According to DFT-PBEsol, a sheet of AlCl3 (-1% biaxial strain in its plane) has a ΔE vs. the undeformed cell of 1.402 meV atom⁻¹ and a mean in-plane 2D stress (positive = tensile) of -0.554 N/m. At the DFT-PBE level, ordered Si$_{0.5}$Ge$_{0.25}$Sn$_{0.25}$ in P3m1, No. 156 (+2% biaxial strain in the (0001) plane, other dimensions held) shows a ΔE vs. the undeformed cell of 9.083 meV atom⁻¹ and a mean in-plane stress σ$_∥$ (positive = tensile) of 2.884 GPa. According to PET-MAD-S 1.6 (machine-learned potential), SrAl4 in I4/mmm (+1.5% uniaxial strain along [001]) has a ΔE vs. the undeformed cell of 1.227 meV atom⁻¹ and a σ$_{uniaxial}$ (tensile > 0) of 1.208 GPa. According to MS2, a two-dimensional structure of BN (boron nitride) (+0.75% biaxial strain in its plane) has a ΔE vs. the undeformed cell of 3.130 meV atom⁻¹ and a mean in-plane 2D stress (positive = tensile) of 2.692 N/m. According to EAM (force field), Ag3Cu4Al3 in P3m1 (+4.5% biaxial strain in the (0001) plane, other dimensions held) has a ΔE vs. the undeformed cell of 44.14 meV atom⁻¹ and a mean in-plane stress σ$_∥$ (positive = tensile) of 9.062 GPa. At the DFT (LDA) level, LaLuO$_3$ (lanthanum lutetium oxide) in P3m1, No. 156 (-2.4% biaxial strain in the (0001) plane, other dimensions held) shows a ΔE vs. the undeformed cell of 22.23 meV atom⁻¹ and a mean in-plane stress σ$_∥$ (positive = tensile) of -10.93 GPa. According to DFT-PBEsol, anti-CdCl2-type dicesium oxide in R-3m, No. 166 (-1% biaxial strain in the (0001) plane) has a ΔE vs. the undeformed cell of 0.695 meV atom⁻¹ and a mean in-plane stress σ$_∥$ (positive = tensile) of -0.294 GPa. At the DFT-PBEsol level, Ga3AlP4 in Amm2 (+1.5% biaxial strain in the (001) plane) shows a ΔE vs. the undeformed cell of 3.587 meV atom⁻¹ and a mean in-plane stress σ$_∥$ (positive = tensile) of 1.952 GPa. At the DFT-PBEsol level, BaSrZrSnO6 in F-43m (+1.6% biaxial strain in the (001) plane) shows a ΔE vs. the undeformed cell of 7.043 meV atom⁻¹ and a mean in-plane stress σ$_∥$ (positive = tensile) of 5.091 GPa. At the PET-OMat-S+D3(BJ) (machine-learned potential) level, barium tin titanium oxide (Ba$_2$SnTiO$_6$) in Fm-3m, No. 225 (+1% biaxial strain in the (001) plane) shows a ΔE vs. the undeformed cell of 2.367 meV atom⁻¹ and a mean in-plane stress σ$_∥$ (positive = tensile) of 2.769 GPa. According to MACE-MPA-0 (machine-learned potential), a two-dimensional structure of CuO (copper monoxide) (+2.4% uniaxial strain in its plane, at right angles to a shortest lattice vector, other dimensions held) (remark: doubtful) has a ΔE vs. the undeformed cell of 6.742 meV atom⁻¹ and a 2D uniaxial stress σ (positive in tension) of 2.270 N/m. According to optB88-vdW, ordered InTe$_{0.5}$S$_{0.5}$ in Ima2, No. 46 (+2.25% shear strain between [100] and [010]) has a ΔE vs. the undeformed cell of 0.529 meV atom⁻¹ and a τ$_{shear}$ of 0.245 GPa. According to MACE-MPA-0 (machine-learned potential), ordered Ge$_{1.5}$Si$_{1.5}$N$_4$ in R3, No. 146 (+2.4% biaxial strain in the (10-10) plane, other dimensions held) has a ΔE vs. the undeformed cell of 18.94 meV atom⁻¹ and a mean in-plane stress σ$_∥$ (positive = tensile) of 11.09 GPa. According to PBE+D3, tetragonal silver gallium disulfide (+3% biaxial strain in the (001) plane) has a ΔE vs. the undeformed cell of 6.385 meV atom⁻¹ and a mean in-plane stress σ$_∥$ (positive = tensile) of 1.584 GPa. At the PET-MAD-S 1.6 (machine-learned potential) level, cobalt nickel silicide (CoNi$_3$Si$_8$) in Cmmm, No. 65 (+1.6% uniaxial strain along [010], other dimensions held) shows a ΔE vs. the undeformed cell of 2.502 meV atom⁻¹ and a σ$_{uniaxial}$ (tensile > 0) of 3.731 GPa. According to DFT (LDA), InGaPAs in P3m1 (+2.25% uniaxial strain along [0001]) has a ΔE vs. the undeformed cell of 5.034 meV atom⁻¹ and a σ$_{uniaxial}$ (tensile > 0) of 3.024 GPa.